DFT results

1. Sn2CdMgK4 (P-6m2): DFT (PBEsol) lowest optical-branch frequency at the BZ center (negative for an imaginary mode) 34.19 1/cm
2. V3Cr3Ge2 (R32): PET-OMat-S (machine-learned potential) lowest optical-branch frequency at the BZ center (negative for an imaginary mode) 147.6 1/cm
3. La2Pd4InAl (P-3m1): DFT (PBEsol) lowest optical-branch frequency at the BZ center (negative for an imaginary mode) 55.50 1/cm
4. Al2NiIr2Ru3 (P4/mmm): DFT (PBEsol) lowest optical-branch frequency at the BZ center (negative for an imaginary mode) 83.64 1/cm
5. Y2SSe2 (Immm): DFT (PBEsol) lowest optical-branch frequency at the BZ center (negative for an imaginary mode) 92.11 1/cm, ε∞ (isotropic average) 7.422, long-wavelength index of refraction (isotropic average) 2.724
6. Ca5SrO6 (C2/m): rigid-ion Morse (force field) lowest optical-branch frequency at the BZ center (negative for an imaginary mode) 154.2 1/cm
7. HfAg2BaSe4 (I222): PET-MAD-S 1.6 (machine-learned potential) lowest optical-branch frequency at the BZ center (negative for an imaginary mode) 30.39 1/cm
8. MgSrBa2 (P4/mmm): SevenNet-0 (machine-learned potential) lowest optical-branch frequency at the BZ center (negative for an imaginary mode) 30.90 1/cm
9. AgLa2Si (P2_1/m): PET-MAD-S 1.6 (machine-learned potential) lowest optical-branch frequency at the BZ center (negative for an imaginary mode) 55.20 1/cm
10. Sc3Rh2 (P-3m1): DFT (PBEsol) lowest optical-branch frequency at the BZ center (negative for an imaginary mode) 129.3 1/cm
11. Nb4InC2Bi (P-6m2): DFT (PBEsol) lowest optical-branch frequency at the BZ center (negative for an imaginary mode) 64.42 1/cm
12. Pd4ScAs2 (P4_2/mnm): DFT (PBEsol) lowest optical-branch frequency at the BZ center (negative for an imaginary mode) 47.88 1/cm